formula	system	method	remark	O 1s BE shift (initial state only) vs. mean O BE of the defect-free film [eV]	initial-state O 1s core-level shift (CLS) from the same atom's binding energy in the pristine structure [eV]
underdense amorphous InGaZnO4 of density 5.24 g/cm³	O atom (bonded to 1 In, 1 Ga and 1 Zn; 3.77 Å from the defect) at interstitial H (charge -1; as a hydroxyl; nearest metals Zn at 2.5 Å, In at 2.5 Å, In at 2.6 Å, Zn at 2.6 Å and In at 3.6 Å)	r2SCAN	not checked against measurements; a learned potential made the glass; metals trap two of the electrons, and in HSE06 such forms are almost never as stable as charge +1; includes a lasting rearrangement of the glass; without the cell's charged background, about 0.2 eV higher per unit of positive charge; with the core hole its sign may differ	-0.26	-0.29